Calculated properties

compound & theory & remark & result \\
\hline
glassy Zn26.2Ga19O54.8 & r2SCAN with HSE06's shift & a learned potential made the glass & real part of the refractive index at 633 nm 1.960 \\
glassy Y–Hf–Al–O–N (25.7 at.% Y, 9.7 at.% Hf, 6.7 at.% Al, 37.6 at.% O and 20.3 at.% N) & r2SCAN with HSE06's shift & a learned potential made the glass & calculated Tauc optical gap 3.65 eV; real part of the refractive index at 633 nm 2.203 \\
glassy Al29.4Mg10.1La2.5O58 & r2SCAN+rVV10 & a learned potential made the glass & density 3.381 g/cm^3; tensile modulus 145 GPa; mean number of nearest neighbours around a cation 4.72; mean bond length ⟨d⟩ 1.920 Å; formation energy E_f -3.20 eV atom⁻¹ \\
glassy SiCN:H (10 at.% Si, 58 at.% C, 12 at.% N and 20 at.% H, mass density 2.322 g cm⁻³) & r2SCAN+rVV10 & a learned potential made the glass & tensile modulus 198 GPa; average CN 3.27; mean bond length ⟨d⟩ 1.555 Å; formation energy E_f 0.0922 eV atom⁻¹; scalar pressure 4.2 GPa \\
glassy Hf–Al–O–N (28.5 at.% Hf, 8.5 at.% Al, 49.8 at.% O and 13.2 at.% N) & r2SCAN with HSE06's shift & a learned potential made the glass & calculated Tauc optical gap 4.12 eV; real part of the refractive index at 633 nm 2.183 \\
glassy Sn22.6Ga5Zn5Hf3.2O64.2 & r2SCAN+rVV10 & a learned potential made the glass & density 6.682 g/cm^3; tensile modulus 128 GPa; mean number of nearest neighbours around a cation 5.61; mean bond length ⟨d⟩ 2.046 Å; formation energy E_f -1.96 eV atom⁻¹ \\
glassy GeAsSe (atomic ratio Ge:As:Se = 26:24:50) & HSE06 & a learned potential made the glass & calculated bandgap without tail states 1.94 eV \\
glassy GeTeSe (atomic ratio Ge:Te:Se = 24:22:54) & r2SCAN with HSE06's shift & a learned potential made the glass & real part of the refractive index at 1550 nm 2.842 \\